Within DFT-r2SCAN, TaRu$_{2}$P (Pnma, No. 62) is found to have an ε′(633 nm) of 22 and an imaginary part of the relative permittivity at 633 nm of 32.
Ru$_{2}$TaGe (I4/mmm, No. 139) was studied in DFT-r2SCAN, where its normalized volume derivative of the magnetic moment, (V/M)(dM/dV) equals 1.08 and its modulus of hydrostatic compression equals 251 GPa.